FeCo4Pt in F-43m | r²SCAN | C44 83.08 GPa | maximum local spin moment 3.149 μ_B | Hill-averaged Poisson ratio 0.337 | longitudinal wave speed c_L in a polycrystal 5.282 km s⁻¹ | shear sound speed (polycrystalline) 2.619 km s⁻¹ | Debye temperature Θ_D from the average sound velocity 382.4 K
Ag5 F4 I1 in I4/m, +2.25% (001) biaxial strain | GGA-PBEsol | energy difference ΔE with respect to the unstrained lattice 6.069 meV atom⁻¹ | ⟨σ_∥⟩ (tension positive) 2.567 GPa
N1 Na3 in Pm-3m | HSE | average DOS within approximately ±0.2 eV of the Fermi level 0.606 states/eV per atom | average band velocity magnitude at E_F 1.102 10⁵ m/s
Cs4 Cu1 O2 Rb1 Se1 in P4/mmm | r²SCAN | E_f -1.20 eV/atom
Mg1 Sb2 Sn2 in Cmc2_1 | WC | average DOS within approximately ±0.2 eV of the Fermi level 0.297 states/eV per atom
ScHfAs in P4/nmm | PET-OMAD-S (machine-learned potential) | softest optical mode frequency at q = 0 (negative if unstable) 116.7 cm^-1
Al1 P1 S1 Se3 in P1 | HSE | E_f -0.52 eV/atom
Al1 F6 Ni1 Tl1 in P312 | SCAN+rVV10 | E_f -2.95 eV/atom
Ba2 Cl2 O1 S1 in C2 | r2SCAN+D3(BJ) | theoretical E_g^dir 2.582 eV
Ca1 Mn2 O5 in Pmmn, uniaxial strain ε = +2% along [001] | AM05 | net magnetic moment μ 0.00 μ_B/atom
Al4 As3 Cd1 Sb1 Se1 in Pm, +2.25% (100) biaxial strain | mBEEF | orientationally averaged effective hole mass (harmonic average) 0.305 m0
Bi1 Ga1 Pt2 Zr2 in I-42d, ε_biax = +2% in the (110) plane, all other strains zero | HSE | theoretical E_g^dir 1.123 eV | orientationally averaged effective hole mass (harmonic average) 0.396 m0 | energy difference ΔE with respect to the unstrained lattice 16.09 meV atom⁻¹ | ⟨σ_∥⟩ (tension positive) 5.795 GPa
PbCdSnS3 in P3m1 | HSE | theoretical energy band gap 0.86 eV
NaHTe in P21/m | r²SCAN | electron effective mass m* 0.53 m0
Ce1 Ge1 Zn1 in P6_3/mmc | GGA-PBEsol | C13 47.57 GPa | C33 94.76 GPa | C44 73.70 GPa | maximum local spin moment 0.561 μ_B | Hill-averaged Poisson ratio 0.185 | longitudinal wave speed c_L in a polycrystal 4.658 km s⁻¹
HgPb2SnTe4 in P2/m | MACE-MPA-0 (machine-learned potential) | E_f -0.29 eV/atom